DFT-r2SCAN predicts that Ag<sub>7</sub>MgF<sub>12</sub> (space group R-3, No. 148) has a worst-axis resistivity scaling figure of merit ρ<sub>0</sub> × λ of 112 ×10⁻¹⁶ Ω m² and a spin polarization of the current of -100 %.
DFT-r2SCAN gives LaRhPdSnSb (space group P4/nmm, No. 129) a worst-axis resistivity scaling figure of merit ρ<sub>0</sub> × λ of 24.8 ×10⁻¹⁶ Ω m².